Calculated properties

| Formula | Symmetry | Case | Method | Result |
|---|---|---|---|---|
| orthorhombic Mg2PN3 | No. 36 | - | SevenNet-0 (machine-learned potential) | formation energy from the elements -1.0 eV per atom |
| orthorhombic GaAlCoIr2FeMn2 | No. 25 | periodic 1/1 multilayer | PET-OMat-S (machine-learned potential) | elastic Debye temperature θD 391.9 K |
| orthorhombic PtNb | No. 51 | - | TM | formation energy from the elements -0.6 eV per atom |
| Ag2AlGaO4 | P-3m1 | 3 + 3 superlattice | r2SCAN+D3(BJ) | electron effective mass 0.61 m0 |
| Ru3AsP | P3m1 | 3 + 3 superlattice | LDA | volume 14 Å^3/atom |
| trigonal GaInRb2As2H2 | No. 156 | periodic 3/3 multilayer | r2SCAN | volume 25 Å^3/atom |
| orthorhombic Cu4ScGd | No. 51 | periodic 1/1 multilayer | PBEsol | bulk elastic modulus 99 GPa |
| In2SeS | - | two-dimensional crystal, parallel-stacked bilayer, S on top of In | LDA | interlayer binding energy Eb of the two sheets 0.165 J m⁻² |
| LaRh2Si2N | I4/mmm | - | SCAN | electronic DOS in a window of about ±0.4 eV centered on the Fermi energy 0.359 states/eV per atom |
| Ta2Nb2FePt | Cmme | 1 + 1 superlattice | PBEsol | bulk elastic modulus 231 GPa |
| tetragonal Co2Fe4SiGe | No. 115 | periodic 1/1 multilayer | LAK | power reflection coefficient at 589 nm 58.61 %; refractive index at 589 nm 3.513; imaginary part of the refractive index at 589 nm 3.686; refractive index at 193 nm 2.042; imaginary part of the refractive index at 193 nm 1.657 |
| orthorhombic Au2PdSe | No. 63 | - | r2SCAN | electronic DOS in a window of about ±0.4 eV centered on the Fermi energy 0.340 states/eV per atom |
| HfVNi2Ge2 | Pmm2 | 2 + 2 superlattice | r2SCAN | formation energy from the elements -0.4 eV per atom |
| PdAu | Pm-3m | 1 + 1 superlattice | TPSS | volume 16 Å^3/atom |
| tetragonal Bi2Zn2Ba | No. 139 | - | PBEsol | formation energy from the elements -0.4 eV per atom |
| tetragonal CuMoTi2 | No. 123 | - | PET-OMat-S (machine-learned potential) | bulk elastic modulus 139 GPa |